Computed values

According to LDA, Tl$_2$TeO$_2$F$_4$ (I4/m) has a CBM effective mass of 0.88 m_0.